{"formula": "Rb2KScF6", "sg": "I4/m", "xc": "hybrid DFT (HSE06)", "calculated minimum direct band gap [eV]": 8.838}
{"formula": "ordered Hf0.5Zr0.5O2", "sg": "Pc", "case": "-2% biaxial strain in the (100) plane", "xc": "DFT (LDA)", "unit cell dimension a [Å]": 5.136, "b [Å]": 5.056, "c [Å]": 5.116, "D_calc [g/cc]": 8.454, "average nearest-neighbor distance [Å]": 2.053, "shortest bond length from O to its first coordination sphere [Å]": 2.024}
{"formula": "ordered BiOCl0.75Br0.25", "sg": "Amm2", "xc": "PBE+D3(BJ)", "effective mass of electrons [m_0]": 0.39}
{"formula": "N8Si3Zr3", "sg": "R3", "case": "-0.8% uniaxial strain along [0001]", "xc": "SevenNet-l3i5 (machine-learned potential)", "strain energy Es [meV/atom]": 0.704, "uniaxial tensile stress (negative in compression) [GPa]": -2.384}
{"formula": "Ge3SiO8", "sg": "C2", "case": "+3% uniaxial strain along [100]", "xc": "DFT-PBE", "volume [Å³/atom]": 15.8}
{"formula": "Sc2BiFeO6", "sg": "R3", "case": "+3% biaxial strain in the (11-20) plane", "xc": "DFT (LDA)", "largest local magnetic moment (spin contribution) [μ_B]": 4.063}
{"formula": "CdGeNi2O5", "sg": "P4/nmm", "xc": "PBE+U", "enthalpy of formation [eV atom⁻¹]": -1.46}
{"formula": "LaO3Y", "sg": "P3m1", "xc": "GW (G₀W₀@PBE)", "calculated minimum direct band gap [eV]": 5.943}
{"formula": "ordered W0.5Mo0.5S1.5Se0.5", "sg": "P3m1", "case": "+3% biaxial strain in the (0001) plane", "xc": "MACE-MPA-0+D3(BJ) (machine-learned potential)", "volume [Å³/atom]": 19.2}
{"formula": "Mg4N4V", "sg": "P-43m", "case": "-1.2% biaxial strain in the (110) plane", "xc": "DFT-PBEsol", "D_calc [g/cc]": 3.160, "average nearest-neighbor distance [Å]": 2.030, "shortest bond length from N to its first coordination sphere [Å]": 1.973, "distance from N to its farthest first-shell neighbor [Å]": 2.137, "out-of-plane strain normal to (110) [%]": 0.861}
{"formula": "GaAl3N4", "sg": "P-43m", "case": "-2% biaxial strain in the (001) plane", "xc": "DFT-PBE", "strain energy Es [meV/atom]": 7.931, "average of the two in-plane principal stresses (tension taken as positive) [GPa]": -5.745}
{"formula": "V2Se3Te", "case": "sheet, on the lattice of Mo2Se3Te", "xc": "hybrid DFT (HSE06)", "remark": "doubtful: the run may have ended in a false, metastable or unconverged electronic or spin state", "calculated band-gap energy [eV]": 0.53}